Computed values

compound; symmetry; system; method; remark; result
La4Fe2AlGaC2; I4/mmm; -; LDA+SOC; -; "density of states within about 0.4 eV of the Fermi energy 0.840 states/eV per atom; largest local magnetic moment (spin contribution) 0.207 μ_B; maximum absolute m_orb over all atomic sites 0.027 μ_B"
tetragonal Ni2 Pd1 Sc3; P4/mmm; Co dopant on a Ni site (CoNi), 1 out of 8; DFT (LDA); -; density of states within about 0.4 eV of the Fermi energy 0.701 states/eV per atom
triclinic Ge4 Mo9 Si2 W1; P1; -; DFT (PBEsol); -; density of states within about 0.4 eV of the Fermi energy 0.643 states/eV per atom
tetragonal Au1 La2 Pt4 Sn3; P-4m2; neutral Pt-on-La antisite defect (PtLa), 30 atoms per supercell; DFT (PBEsol); -; density of states within about 0.4 eV of the Fermi energy 0.566 states/eV per atom
triclinic C6 Hf3 Nb1 Ta2; P-1; neutral O interstitial (Oᵢ), 24 atoms per supercell; MS-B86bl; -; density of states within about 0.4 eV of the Fermi energy 0.254 states/eV per atom
tetragonal Cr1 Pd3 Ti4; P4/mmm; neutral Cr vacancy defect (VCr), 32 atoms per supercell; DFT (r2SCAN); -; density of states within about 0.4 eV of the Fermi energy 1.118 states/eV per atom
Hf2FeIr; P4/mmm; neutral Fe-on-Ir antisite, 32-atom cell; r²SCAN+rVV10; -; "density of states within about 0.4 eV of the Fermi energy 0.556 states/eV per atom; spin polarisation near the Fermi level 16.59 %; largest local magnetic moment (spin contribution) 1.577 μ_B"
tetragonal Ge1 La2 Ni2 Si1; P4mm; -; r²SCAN+rVV10+SOC; -; density of states within about 0.4 eV of the Fermi energy 0.736 states/eV per atom
trigonal Ge1 Ta1 W1; P31m; Nb dopant on a Ta site (NbTa), 1 out of 9; rev-vdW-DF2; -; density of states within about 0.4 eV of the Fermi energy 0.419 states/eV per atom
hexagonal Mo1 S2 Te2 Ti1; P-6m2; W dopant on a Mo site (WMo), 1 out of 4; DFT (PBEsol); -; "density of states within about 0.4 eV of the Fermi energy 0.588 states/eV per atom; spin polarisation near the Fermi level 4.74 %; M_tot per cell 0.429 μ_B; largest local magnetic moment (spin contribution) 0.131 μ_B"
monoclinic As1 Cu3 S1 Se3; Cm; -; DFT (r2SCAN); -; density of states within about 0.4 eV of the Fermi energy 0.308 states/eV per atom
monoclinic Cu2 Mn1 O5; C2/m; -; r²SCAN+rVV10; -; density of states within about 0.4 eV of the Fermi energy 0.507 states/eV per atom
orthorhombic Mo10 Nb3 Ta2 Ti1; Amm2; -; r²SCAN+SOC; -; density of states within about 0.4 eV of the Fermi energy 0.642 states/eV per atom
trigonal C2 Mo2 Nb1 Ta1; P3m1; Sc dopant on a Ta site (ScTa), 1 out of 4; r²SCAN+D3(BJ); -; density of states within about 0.4 eV of the Fermi energy 0.373 states/eV per atom
tetragonal Mg2 Pt9 Zr1; P4/mmm; -; hybrid DFT (HSE06); -; density of states within about 0.4 eV of the Fermi energy 0.555 states/eV per atom
triclinic Al2 Au5; P-1; Sn dopant on an Al site (SnAl), 1 out of 8; vdW-DF; -; density of states within about 0.4 eV of the Fermi energy 0.258 states/eV per atom
tetragonal Au12 Cu1 In3; P4/mmm; -; BEEF-vdW; -; density of states within about 0.4 eV of the Fermi energy 0.324 states/eV per atom
omega-Ta; -; -; DFT (r2SCAN); -; density of states within about 0.4 eV of the Fermi energy 0.944 states/eV per atom
hexagonal In1 N2 Ti3; P6₃/mmc; -; r²SCAN+D3(BJ)+SOC; -; density of states within about 0.4 eV of the Fermi energy 0.501 states/eV per atom
monoclinic N7 Nb1 Ti3 Zr3; Cm; H dopant on a N site (HN) (site 1 of 7), 1 out of 21; r²SCAN+rVV10; -; density of states within about 0.4 eV of the Fermi energy 0.384 states/eV per atom
trigonal Ba3 Hf2 O9 V1; P-3m1; -; SOGGA; doubtful; density of states within about 0.4 eV of the Fermi energy 0.222 states/eV per atom
triclinic Se5 Ti3; P-1; neutral Ti vacancy defect (VTi) (site 4 of 4), 32 atoms per supercell; r²SCAN-L; -; density of states within about 0.4 eV of the Fermi energy 0.537 states/eV per atom
orthorhombic Ir1 Nb1; Pmma; Hf dopant on a Nb site (HfNb) (site 1 of 2), 1 out of 12; DFT (LDA); -; density of states within about 0.4 eV of the Fermi energy 0.875 states/eV per atom
tetragonal Al3 Co2 Nb1; P4/mmm; neutral Nb-on-Al antisite defect (NbAl) (8-fold site), 24 atoms per supercell; HISS; -; density of states within about 0.4 eV of the Fermi energy 0.356 states/eV per atom
hexagonal Au1 Si1 Y1; P6₃/mmc; neutral Si vacancy defect (VSi), 24 atoms per supercell; DFT (r2SCAN); -; density of states within about 0.4 eV of the Fermi energy 0.435 states/eV per atom
cubic Ga1 Sb1 Ta6; Pm-3; neutral Sb-on-Ta antisite defect (SbTa), 32 atoms per supercell; HSEsol; -; density of states within about 0.4 eV of the Fermi energy 0.554 states/eV per atom
hexagonal Cr3 Hf2 Si1; P6₃/mmc; Y dopant on a Hf site (YHf), 8.33% Y doping; DFT (PBEsol); -; density of states within about 0.4 eV of the Fermi energy 0.920 states/eV per atom
orthorhombic Hf1 Ni1 Ru1 Zn1; Pmmm; Li dopant on a Ni site (LiNi), 1 out of 8; DFT (PBEsol); -; density of states within about 0.4 eV of the Fermi energy 0.334 states/eV per atom
tetragonal Mo2 Nb1 Si8 W1; I4/mmm; neutral Si vacancy defect (VSi) (next to 1 Mo, 2 Nb, 5 Si and 2 W), 24 atoms per supercell; DFT (r2SCAN); -; density of states within about 0.4 eV of the Fermi energy 0.374 states/eV per atom
orthorhombic C2 Hf4 N3 Ti1; Immm; S dopant on a C site (SC), 1 out of 6; DFT (r2SCAN); -; density of states within about 0.4 eV of the Fermi energy 0.324 states/eV per atom
tetragonal B1 La1 Pt3; P4mm; Au dopant on a Pt site (AuPt) (9-fold site), 16.7% Au doping; DFT (PBEsol); -; density of states within about 0.4 eV of the Fermi energy 0.395 states/eV per atom
tetragonal Au1 Ba2 F2 Te2; P-4m2; I dopant on a Te site (ITe), 1 out of 8; DFT (PBEsol); -; density of states within about 0.4 eV of the Fermi energy 0.374 states/eV per atom